DFT results

Task: estimate the r2SCAN with the gap of HSE06, with independent particles result for Ti2AlLiO6 (R3).
Answer: maximum principal long-wavelength index of refraction 2.16 and Wemple–DiDomenico oscillator energy 8.2 eV

Task: estimate the G0W0 from r2SCAN result for Y2AsSe (P4/mmm).
Answer: inelastic lifetime τ of 2 eV electrons in the G0W0 approximation 5.8 fs, electron inelastic mean free path λ at 2 eV in the G0W0 approximation 3.7 nm, electron inelastic mean free path λ at 5 eV in the G0W0 approximation 1.1 nm, hot-hole lifetime at 2 eV (G0W0) 18.0 fs and inelastic scattering length of holes at 2 eV in the G0W0 approximation 8.7 nm

Task: estimate the AMSET without the carriers' screening of phonons (r2SCAN's bands fitted to HSE06's, with spin-orbit coupling) result for CdSb2I2 (R-3m) (temperature: 900, bands: hse06, carriers: electrons, doping: 19).
Answer: AMSET-calculated electron mobility μ_e at 900 K 15 cm² V⁻¹ s⁻¹, electron mobility μ_e at 900 K along the second-highest-mobility axis (AMSET) 20 cm² V⁻¹ s⁻¹, Fröhlich scattering fraction for electrons in the impurity-free crystal at 900 K 85 %, inverse electron lifetime due to polar phonons in the impurity-free crystal at 900 K 201.1 per ps, electron mobility at n = 10¹⁹ cm⁻³ and 900 K (AMSET) 13 cm² V⁻¹ s⁻¹ and electrical conductivity at an electron concentration of 10¹⁹ cm⁻³ and 900 K (AMSET) 22 S/cm

Task: estimate the DFT (r2SCAN) result for W3V (3 3 1) (Fm-3m).
Answer: workfunction 4.5 eV